First-principles data

Sr2CeCu2S5 [C2/m] by r²SCAN => 5d-projected electron count per Ce site in the occupied bands 2.2, 4f-projected electron count per Ce site in the occupied bands 1.0, Ce 4f-band center vs. VBM (occupied states) -1.26 eV, 3d-projected electron count per Cu site in the occupied bands 9.7, Cu 3d-band center vs. VBM (occupied states) -2.04 eV, 3p-projected electron count per S site in the occupied bands 5.0
hexagonal WMoSe₃S [P6̄m2] by r2SCAN+rVV10 => mean W Bader volume 13.6 Å³, mean Mo Bader volume 13.6 Å³, mean Se Bader volume 23.6 Å³, mean S Bader volume 21.8 Å³
tetragonal Rb₂CuHgF₆ [I4/mmm] by r²SCAN => shortest Cu–F distance 1.91 Å, shortest Hg–F distance 2.12 Å, shortest Rb–F distance 3.04 Å
tetragonal Sr₂AgCuO₄ [P4/mmm] by r²SCAN => mean atomic volume 14.0 Å^3/atom
tetragonal KAgMnI₄ [I4̄] by HSE => magnitude of the largest Mn magnetic moment within atomic spheres 4.57 μB
RbGe3As3 [Pnma] by r2SCAN+rVV10 => mean Rb Bader volume 28.8 Å³, mean Ge Bader volume 21.1 Å³, mean As Bader volume 30.2 Å³
MgRh2Ga5 [Immm] by r²SCAN => shear elastic modulus 34.9 GPa, Young modulus 93.0 GPa, Poisson ratio 0.33, volumetric mass density 7.57 g cm⁻³, bulk modulus 76.1 GPa, universal elastic anisotropy (AU) 2.0
orthorhombic KCeZnSe₃ [Cmcm] by r2SCAN+rVV10 => Vzz(K) -0.40 ×10²¹ V/m², potassium electric field gradient (EFG) asymmetry parameter 0.12, magnitude of the K quadrupole coupling constant 0.579 MHz, K NQR frequency ν_NQR (highest line) 0.290 MHz, Vzz(Zn) -4.21 ×10²¹ V/m², zinc electric field gradient (EFG) asymmetry parameter 0.23
ScRhAu [P63/mmc] by r²SCAN => mean atomic volume 16.7 Å^3/atom
HgSe [Pnma] by r2SCAN+rVV10 => stiffness coefficient c44 10.1 GPa, stiffness coefficient c55 12.5 GPa, stiffness coefficient c66 2.2 GPa
Sc2MgAg2Au2In [P-4m2] by r²SCAN => 5s-projected electron count per In site in the occupied bands 1.3, occupied In 5s band center relative to the Fermi level -6.11 eV, 5p-projected electron count per In site in the occupied bands 2.9, occupied In 5p band center relative to the Fermi level -3.02 eV
monoclinic Na₃LiPt₂O₆ [C2/m] by r2SCAN shifted to the HSE06 gap => photon energy hν at the 1 per micron onset of direct absorption 3.81 eV, calculated absorption threshold measured from the band-gap energy 0.27 eV, photon energy hν at the 10 per micron onset of direct absorption 4.02 eV, direct absorption coefficient at 589 nm 0.00 per μm, η_max of an ideal 0.5 μm thick solar cell (direct transitions only) 0.2 %